Computed values

formula, case, functional, remark, result
In2O3 in the amorphous phase, "O atom (bonded to 3 In; 1.84 Å from the defect) at interstitial H (charge +1; as a hydroxyl; nearest metals In at 2.7 Å, In at 2.7 Å, In at 2.8 Å, In at 3.1 Å and In at 3.3 Å)", r²SCAN, such values missed their lab check; a learned potential made the glass; includes a lasting rearrangement of the glass, ¹⁷O quadrupole coupling constant (C_Q) -4.05 MHz; quadrupolar asymmetry parameter η_Q 0.67
amorphous 5:1:3 indium-gallium-zinc oxide, "O atom (bonded to 2 In and 1 Ga; 3.48 Å from the defect) at interstitial H (charge +1; as a hydroxyl; nearest metals Zn at 2.4 Å, In at 2.6 Å, Ga at 2.6 Å, In at 2.8 Å and In at 3.1 Å)", r²SCAN, such values missed their lab check; a learned potential made the glass, ¹⁷O quadrupole coupling constant (C_Q) 4.45 MHz; quadrupolar asymmetry parameter η_Q 0.22
amorphous 2:1:3 indium-gallium-zinc oxide, "O atom (bonded to 3 In and 1 Zn; 3.08 Å from the defect) at an O vacancy (charge +2; the missing O was bonded to 2 In and 2 Zn; nearest metals Zn at 2.5 Å, Zn at 2.5 Å, In at 2.5 Å, In at 3.0 Å and Zn at 3.1 Å)", HSE06 on r2SCAN geometries, such values missed their lab check; a learned potential made the glass, ¹⁷O quadrupole coupling constant (C_Q) 4.10 MHz
"InGaZnO4 (amorphous, low density, 5.24 g/cm³)", "O atom (bonded to 2 In and 1 Ga at 1.82 to 2.24 Å), pristine, quenched model 4", r²SCAN, such values missed their lab check; a learned potential made the glass, ¹⁷O quadrupole coupling constant (C_Q) 5.29 MHz; quadrupolar asymmetry parameter η_Q 0.64
amorphous 1:4:1 indium-gallium-zinc oxide, "O atom (neighbours Zn at 1.84 Å (which has 4 O), Ga at 1.92 Å (5 O), Ga at 1.93 Å (5 O); 2.4 Å from the defect) at interstitial H (charge -1; as H on metal; nearest metals Ga at 1.6 Å, Ga at 2.5 Å, In at 2.7 Å, Ga at 2.9 Å and Ga at 3.4 Å)", HSE06 on r2SCAN geometries, such values missed their lab check; a learned potential made the glass; usually not the lowest form at this charge, ¹⁷O quadrupole coupling constant (C_Q) 5.40 MHz; quadrupolar asymmetry parameter η_Q 0.24
amorphous 1:1:4 indium-gallium-zinc oxide, "O atom (bonded to 2 Ga and 2 Zn; to 2 Ga and 1 Zn without the defect; 3.03 Å from the defect) at interstitial H (charge -1; as H on metal; nearest metals Zn at 1.6 Å, Zn at 1.9 Å, Zn at 2.6 Å, Zn at 2.8 Å and Zn at 2.9 Å)", LAK on r2SCAN geometries, such values missed their lab check; a learned potential made the glass; usually not the lowest form at this charge; includes a lasting rearrangement of the glass, ¹⁷O quadrupole coupling constant (C_Q) 5.37 MHz
amorphous 2:2:1 indium-gallium-zinc oxide, "O atom (bonded to 1 In and 2 Ga at 1.87 to 2.16 Å), pristine, quenched model 1", r2SCAN with semicore states, such values missed their lab check; a learned potential made the glass, ¹⁷O quadrupole coupling constant (C_Q) 5.66 MHz
amorphous 2:1:1 indium-gallium-zinc oxide, "O atom (bonded to 1 In, 2 Ga and 1 Zn at 1.91 to 2.31 Å), pristine, quenched model 1", LAK on r2SCAN geometries, such values missed their lab check; a learned potential made the glass, ¹⁷O quadrupole coupling constant (C_Q) 2.36 MHz
amorphous 1:2:1 indium-gallium-zinc oxide, "O atom (bonded to 2 In, 1 Ga and 1 Zn at 1.92 to 2.22 Å), pristine, quenched model 3", r2SCAN with semicore states, such values missed their lab check; a learned potential made the glass, ¹⁷O quadrupole coupling constant (C_Q) 1.38 MHz
amorphous 3:2:1 indium-gallium-zinc oxide, "O atom (bonded to 2 In and 1 Zn at 1.91 to 2.12 Å), pristine, quenched model 1", HSE06 on r2SCAN geometries, such values missed their lab check; a learned potential made the glass, ¹⁷O quadrupole coupling constant (C_Q) 5.17 MHz
amorphous ternary oxide containing indium and zinc in a mole ratio of 5 to 1, "O atom (bonded to 1 In and 2 Zn at 1.87 to 2.07 Å), pristine, quenched model 2", HSE06 on r2SCAN geometries, such values missed their lab check; a learned potential made the glass, ¹⁷O quadrupole coupling constant (C_Q) 5.26 MHz
amorphous 3:1:1 indium-gallium-zinc oxide, "O atom (bonded to 1 In and 2 Ga at 1.84 to 2.22 Å), pristine, quenched model 2", HSE06 on r2SCAN geometries, such values missed their lab check; a learned potential made the glass, ¹⁷O quadrupole coupling constant (C_Q) 3.40 MHz
amorphous In-Ga-Zn oxide (In:Ga:Zn = 3:1:2), "O atom (bonded to 1 In, 1 Ga and 1 Zn at 1.94 to 2.16 Å), defect-free, quenched sample 2", r²SCAN, such values missed their lab check; a learned potential made the glass, ¹⁷O quadrupole coupling constant (C_Q) -4.03 MHz; quadrupolar asymmetry parameter η_Q 0.13
amorphous 1:3:2 indium-gallium-zinc oxide, "O atom (bonded to 2 Ga and 2 Zn; 2.77 Å from the defect) at interstitial H (charge -1; as H on metal; nearest metals Zn at 1.6 Å, Ga at 2.2 Å, Zn at 2.7 Å, Ga at 2.9 Å and In at 3.0 Å)", LAK on r2SCAN geometries, such values missed their lab check; a learned potential made the glass; usually not the lowest form at this charge, ¹⁷O quadrupole coupling constant (C_Q) 2.74 MHz
amorphous 10:1:1 indium-gallium-zinc oxide, "O atom (bonded to 4 In; 2.74 Å from the defect) at an O vacancy (charge 0; the missing O was bonded to 3 In; nearest metals In at 2.0 Å, In at 2.1 Å, In at 2.3 Å, In at 2.9 Å and Zn at 3.2 Å)", HSE06 on r2SCAN geometries, such values missed their lab check; a learned potential made the glass; it may ionize in a larger cell, ¹⁷O quadrupole coupling constant (C_Q) 4.39 MHz
amorphous 1:3:6 indium-gallium-zinc oxide, "O atom (neighbours Ga at 1.80 Å (which has 4 O), Zn at 1.93 Å (4 O), Zn at 1.99 Å (4 O); 3.05 Å from the defect) at interstitial H (charge -1; as H on metal; nearest metals Ga at 1.6 Å, Zn at 2.0 Å, Zn at 2.1 Å, Zn at 3.2 Å and Zn at 3.3 Å)", r²SCAN, such values missed their lab check; a learned potential made the glass; usually not the lowest form at this charge, ¹⁷O quadrupole coupling constant (C_Q) 4.79 MHz; quadrupolar asymmetry parameter η_Q 0.73
amorphous ternary oxide containing indium and gallium in a mole ratio of 1 to 1, "O atom (bonded to 1 In and 2 Ga; 3.15 Å from the defect) at an O vacancy holding one H (charge +1; as H on metal; the missing O was bonded to 1 In and 2 Ga; nearest metals Ga at 1.7 Å, In at 2.2 Å, Ga at 2.8 Å, In at 3.4 Å and Ga at 3.6 Å)", HSE06 on r2SCAN geometries, such values missed their lab check; a learned potential made the glass; includes a lasting rearrangement of the glass, ¹⁷O quadrupole coupling constant (C_Q) 4.28 MHz
amorphous 1:1:2 indium-gallium-zinc oxide, "O atom (bonded to 2 In and 1 Zn at 1.95 to 2.18 Å), pristine, quenched model 5", r²SCAN, such values missed their lab check; a learned potential made the glass, ¹⁷O quadrupole coupling constant (C_Q) 4.80 MHz; quadrupolar asymmetry parameter η_Q 0.19
amorphous ternary oxide containing indium and zinc in a mole ratio of 1 to 1, "O atom (bonded to 3 In and 1 Zn at 2.15 to 2.22 Å), pristine, quenched model 4", r2SCAN with semicore states, such values missed their lab check; a learned potential made the glass, ¹⁷O quadrupole coupling constant (C_Q) 1.63 MHz
amorphous In-Zn oxide (In:Zn = 2:1), "O atom (bonded to 3 In and 1 Zn; 3.90 Å from the defect) at an O vacancy holding two H (charge 0; as two H on metals; the missing O was bonded to 4 In; nearest metals In at 2.1 Å, In at 2.2 Å, In at 2.7 Å, In at 3.0 Å and In at 3.5 Å)", LAK on r2SCAN geometries, such values missed their lab check; a learned potential made the glass; the structure isn't a minimum in HSE06, ¹⁷O quadrupole coupling constant (C_Q) -2.67 MHz
amorphous Ga-Zn oxide (Ga:Zn = 1:5), "O atom (bonded to 4 Zn; 3.10 Å from the defect) at an O vacancy holding one H (charge -1; as H on metal; the missing O was bonded to 2 Ga and 1 Zn; nearest metals Ga at 1.7 Å, Zn at 1.8 Å, Ga at 2.5 Å, Zn at 3.1 Å and Zn at 3.3 Å)", LAK on r2SCAN geometries, "such values missed their lab check; a learned potential made the glass; metals trap two of the electrons, and in HSE06 such forms are almost never as stable as charge +1", ¹⁷O quadrupole coupling constant (C_Q) -2.87 MHz
amorphous In-Zn oxide (In:Zn = 1:2), "O atom (bonded to 4 Zn; 3.83 Å from the defect) at interstitial H (charge -1; as a hydroxyl; nearest metals Zn at 2.4 Å, In at 2.4 Å, In at 2.8 Å, Zn at 3.0 Å and In at 3.0 Å)", r²SCAN, "such values missed their lab check; a learned potential made the glass; it may ionize in a larger cell; metals trap two of the electrons, and in HSE06 such forms are almost never as stable as charge +1", ¹⁷O quadrupole coupling constant (C_Q) 3.77 MHz; quadrupolar asymmetry parameter η_Q 0.57
amorphous ternary oxide containing indium and gallium in a mole ratio of 3 to 1, "O atom (bonded to 4 In; 2.97 Å from the defect) at an O vacancy holding one H (charge +1; as H on metal; the missing O was bonded to 2 In and 2 Ga; nearest metals Ga at 2.0 Å, In at 2.1 Å, Ga at 2.3 Å, In at 2.7 Å and Ga at 3.3 Å)", LAK on r2SCAN geometries, such values missed their lab check; a learned potential made the glass, ¹⁷O quadrupole coupling constant (C_Q) -1.36 MHz
Ga2O3 in the amorphous phase, "O atom (bonded to 3 Ga at 1.82 to 1.97 Å), pristine, quenched model 3", r²SCAN, such values missed their lab check; a learned potential made the glass, ¹⁷O quadrupole coupling constant (C_Q) 5.23 MHz; quadrupolar asymmetry parameter η_Q 0.63